Compound; Symmetry; Theory; Ti 3d partial density of states at the Fermi level per eV per Ti atom; Ni 3d partial density of states at the Fermi level per eV per Ni atom; Pt 5d partial density of states at the Fermi level per eV per Pt atom
Ti-Ni-Pt compound TiNi2Pt; Cmcm, orthorhombic; DFT-r2SCAN; 0.15; 0.24; 0.094